Calculated properties

With r2SCAN+rVV10 with HSE06 band edges, we obtain for F-43m GaAs(111)B on R-3c Al2O3(0001) a VBO (GaAs relative to Al2O3) of 3.10 eV and a CBO (GaAs relative to Al2O3) of -3.79 eV. Measurements on the interface of GaAs with Al2O3 find a valence band offset of 3.67 eV (GaAs's edge is the higher, film, HR-XPS core-level) and a conduction band offset of 2.09 eV (Al2O3's edge is the higher, (100) face, ALD film on S-passivated n-GaAs, XPS and energy loss).
With r2SCAN+rVV10, we obtain for a film of tetragonal YSi2(103) on rhombohedral Bi2Te2Se(0001) (remark: this method failed a lab check: work of separation) an ideal work of separation (W_sep) of 0.437 J/m².
With HSE06+SOC, we obtain for GaAsP (P content 43.75%)/Al0.375Ga0.625As0.6875P0.3125 grown on GaAs0.4375P0.5625(110) a CBO (Al0.375Ga0.625As0.6875P0.3125 relative to GaAs0.5625P0.4375) of -0.210 eV, a VBO (GaAs0.5625P0.4375 relative to Al0.375Ga0.625As0.6875P0.3125) of 0.113 eV, a calculated band gap of GaAs0.5625P0.4375 of 1.94 eV and a calculated band gap of Al0.375Ga0.625As0.6875P0.3125 of 1.84 eV.
Calculations on a film of cubic NbIr3(100) on cubic Cu3VSe4(100) with r2SCAN+rVV10 (remark: this method failed a lab check: work of separation) yield an ideal work of separation (W_sep) of 2.07 J/m².
With r2SCAN with HSE06 band edges, we obtain for the interface between Y3Si5 and SiGe(110) an n-type barrier height of 0.854 eV and a p-type barrier height of 0.181 eV.
Calculations on a film of orthorhombic Ir2Si(001) on orthorhombic PdSi(101) with r2SCAN+rVV10 yield an ideal work of separation (W_sep) of 3.13 J/m², a minimum atom–atom distance between film and substrate of 2.28 Å and a contact potential of 0.420 eV.
With HSE06+SOC, we obtain for In0.6875Al0.3125Sb/In0.75Ga0.25Sb on In0.875Ga0.125Sb(001) (remark: a layer has next to no gap) a CBO (In0.75Ga0.25Sb relative to In0.6875Al0.3125Sb) of -0.421 eV, a VBO (In0.6875Al0.3125Sb relative to In0.75Ga0.25Sb) of -0.118 eV, a calculated band gap of In0.6875Al0.3125Sb of 0.539 eV and a calculated band gap of In0.75Ga0.25Sb of 0.000850 eV.
With r2SCAN+rVV10, we obtain for rock salt-type HfN(001) covered by Au(111) a separation work of 2.79 J/m², a contact angle θ of 0 ° and an interface distance d_int of 2.56 Å.
With r2SCAN+rVV10, we obtain for a film of hexagonal Ca5P3O12F(0001) on hexagonal BaAgSb(0001) an ideal work of separation (W_sep) of 0.714 J/m², a minimum atom–atom distance between film and substrate of 2.70 Å and an interface dipole potential step ΔV of 0.286 eV.
Calculations on a film of cubic CdSe(110) on cubic ZnCr2O4(110) with r2SCAN+rVV10 yield an ideal work of separation (W_sep) of 1.17 J/m², a minimum atom–atom distance between film and substrate of 2.31 Å and an interface dipole potential step ΔV of 0.0551 eV.
Calculations on the orthorhombic Rb2Se3(110)/hexagonal AlN(10-10) interface with r2SCAN+rVV10 with HSE06 band edges yield a VBO (Rb2Se3 relative to AlN) of 1.16 eV and a CBO (Rb2Se3 relative to AlN) of -2.94 eV.
With r2SCAN+rVV10, we obtain for B-type pentoxide-type Ta2O5(111) covered by Ga(010) (remark: this method failed a lab check: a work of adhesion's change between two substrates) a separation work of 0.780 J/m², a Wad (capped at 2γ_metal) of 0.777 J/m² and a contact angle θ of 114 °.
With r2SCAN+rVV10, we obtain for a film of cubic Na(110) on tetragonal Mo2N(101), coincidence cell 3 an ideal work of separation (W_sep) of 1.37 J/m², a minimum atom–atom distance between film and substrate of 2.31 Å and a contact potential of -1.01 eV.
Calculations on In0.4375Ga0.5625As0.0625P0.9375/GaAsSb (Sb content 31.25%) grown on GaAs(001) with HSE06+SOC yield a CBO (GaAs0.6875Sb0.3125 relative to In0.4375Ga0.5625As0.0625P0.9375) of -0.0911 eV, a VBO (In0.4375Ga0.5625As0.0625P0.9375 relative to GaAs0.6875Sb0.3125) of -0.882 eV, a calculated band gap of In0.4375Ga0.5625As0.0625P0.9375 of 1.88 eV and a calculated band gap of GaAs0.6875Sb0.3125 of 0.909 eV.
Calculations on a film of cubic RuTe2(111) on hexagonal WSe2(0001) with r2SCAN+rVV10 yield an ideal work of separation (W_sep) of 0.383 J/m², a minimum atom–atom distance between film and substrate of 3.48 Å and an interface dipole potential step ΔV of 0.123 eV.
With r2SCAN+rVV10, we obtain for a film of cubic GaSb(110) on orthorhombic SiS2(010) an ideal work of separation (W_sep) of 0.142 J/m², a minimum atom–atom distance between film and substrate of 3.62 Å and an interface dipole potential step ΔV of 0.0535 eV.